{"compound": "Pd3Pt4Al2", "space_group": "C2/m", "method": "r²SCAN", "ħω_p (intraband, unscreened) [eV]": 4.23, "minimum unscreened plasma energy over polarizations [eV]": 3.77, "lowest plasmon energy [eV]": 22.05, "plasmonic quality factor −ε1/ε2 at 633 nm": 0.32, "solar energy absorption of an opaque layer [%]": 34, "daylight transmittance of a 10 nm film [%]": 18}
{"compound": "Cs3Sr2US6", "space_group": "C2/m, monoclinic", "method": "r²SCAN+rVV10", "VBM offset between the two spin channels [eV]": 0.64, "spin splitting between the conduction band edges [eV]": 0.42}